Formula; System; Functional; Result
the gas-phase ligand exchange Ti(CH3)2Cp2 + Zn(C2H5)2 → Ti(C2H5)(CH3)Cp2 + Zn(C2H5)(CH3); -; ωB97X-D3(BJ); "d(Ti-C) for the reacting bond of reactant 1 2.14 Å; Mayer bond order of the reacting Ti-C bond in the first reactant 1.11; Hirshfeld atomic charge on titanium in reactant 1 0.34 e; d(Zn–C) of the reacting bond in the second reactant 1.96 Å; BO_Mayer(Zn–C) of the reacting bond in reactant 2 0.97; zinc partial charge in reactant 2 (Hirshfeld scheme) 0.48 e"
transition state of the gas-phase protolysis TiCpCl3 + N2H4 → Ti(NH2NH)Cl3 + CpH; along the singlet reaction coordinate; ωB97X-D3(BJ); "breaking Ti–C bond length 2.61 Å; MBO of the breaking Ti–C bond 0.49; breaking H–N bond length 1.38 Å; MBO of the breaking H–N bond 0.33; r(Ti–N) for the bond being formed 1.99 Å; forming-bond Ti-N Mayer BO 1.26"
intermediate of the gas-phase ligand exchange Ti(CH3)2Cp2 + AlCl3 → Ti(CH3)2CpCl + AlCpCl2; spin multiplicity 1, containing both the breaking and the forming bonds; ωB97X-D3(BJ); "length of the Ti–C bond that is cleaved in the reaction 2.46 Å; Ti-C Mayer bond order (bond broken by the reaction) 0.56; length of the Al–Cl bond that is cleaved in the reaction 2.20 Å; Al-Cl Mayer bond order (bond broken by the reaction) 0.80; d(Ti–Cl) for the bond formed by the reaction 2.53 Å; Mayer bond index of the Ti-Cl bond that the reaction creates 0.54"